{"compound": "Ca6P3Br2Cl", "space_group": "P31m", "method": "r²SCAN", "density [g/cm³]": 2.457, "mean distance to the nearest neighbour [Å]": 2.834, "lattice constant a [Å]": 7.431, "lattice constant c [Å]": 7.472, "mean distance from the P site to its 6 nearest neighbours [Å]": 2.853}
{"compound": "RbTlH2", "space_group": "#123", "method": "GGA-PBEsol", "density [g/cm³]": 6.226, "mean distance to the nearest neighbour [Å]": 2.921, "lattice constant a [Å]": 3.371, "lattice constant c [Å]": 6.849, "mean distance from the Tl site to its 8 nearest neighbours [Å]": 2.907}
{"compound": "ScGe2TaO6", "space_group": "#25", "method": "GGA-PBEsol", "density [g/cm³]": 5.857, "mean distance to the nearest neighbour [Å]": 1.931, "lattice constant a [Å]": 3.925, "lattice constant b [Å]": 5.699, "lattice constant c [Å]": 5.920, "mean distance from the Ge site to its first shell of neighbours [Å]": 2.251}
{"compound": "CdAu", "space_group": "#62", "experiment": "CdAu (trigonal, P31m): density = 14.02 g/cm³ (298 K, X-ray density, X-ray diffraction)", "method": "GGA-PBEsol", "density [g/cm³]": 14.11, "mean distance to the nearest neighbour [Å]": 2.891, "lattice constant a [Å]": 5.185, "lattice constant b [Å]": 4.802, "lattice constant c [Å]": 5.848, "mean distance from the Cd site to its 8 nearest neighbours [Å]": 2.939}
{"compound": "InSc6BiN8", "space_group": "#12", "method": "GGA-PBEsol", "density [g/cm³]": 6.092, "mean distance to the nearest neighbour [Å]": 2.220, "lattice constant a [Å]": 10.27, "lattice constant b [Å]": 4.573, "lattice constant c [Å]": 9.149, "β of the conventional cell [°]": 116.4}
{"compound": "SnGeS2", "space_group": "P4mm", "method": "r2SCAN+rVV10", "density [g/cm³]": 4.538, "mean distance to the nearest neighbour [Å]": 2.586, "lattice constant a [Å]": 4.697, "lattice constant c [Å]": 4.237, "mean distance from the S site to its 4 nearest neighbours [Å]": 2.621}
{"compound": "Bi2Cd", "space_group": "#98", "method": "r²SCAN", "density [g/cm³]": 8.394, "mean distance to the nearest neighbour [Å]": 2.995, "lattice constant a [Å]": 8.937, "lattice constant c [Å]": 5.255, "mean distance from the Bi site to its 4 nearest neighbours [Å]": 3.009}
{"compound": "SnMn3C", "space_group": "#221", "system": "(001) in-plane biaxial strain of +1%", "method": "GGA-PBE", "density [g/cm³]": 8.186, "mean distance to the nearest neighbour [Å]": 2.114, "shortest distance from Mn to its first shell of neighbours [Å]": 1.937, "longest distance from Mn to its first shell of neighbours [Å]": 1.967, "strain normal to the (001) plane [%]": -0.552}
{"compound": "GaBiSe2Te", "space_group": "#160", "method": "r2SCAN+D3(BJ)", "density [g/cm³]": 6.853, "mean distance to the nearest neighbour [Å]": 2.784, "lattice constant a [Å]": 4.033, "lattice constant c [Å]": 29.12, "mean distance from the Bi site to its 6 nearest neighbours [Å]": 2.941}
{"compound": "Ti2Au2Rb2PN3", "space_group": "#42", "method": "GGA-PBEsol", "density [g/cm³]": 5.144, "mean distance to the nearest neighbour [Å]": 2.151, "lattice constant a [Å]": 6.517, "lattice constant b [Å]": 8.796, "lattice constant c [Å]": 16.53, "mean distance from the Au site to its 4 nearest neighbours [Å]": 2.541}
{"compound": "Mg2SrAs2", "space_group": "#164", "method": "GGA-PBEsol", "density [g/cm³]": 3.859, "mean distance to the nearest neighbour [Å]": 2.770, "lattice constant a [Å]": 4.399, "lattice constant c [Å]": 7.345, "mean distance from the Mg site to its 4 nearest neighbours [Å]": 2.681}
{"compound": "Cd2SbTaAs4", "space_group": "#25", "method": "r²SCAN", "density [g/cm³]": 6.062, "mean distance to the nearest neighbour [Å]": 2.562, "lattice constant a [Å]": 4.227, "lattice constant b [Å]": 8.945, "lattice constant c [Å]": 5.994, "mean distance from the Cd site to its 4 nearest neighbours [Å]": 2.670}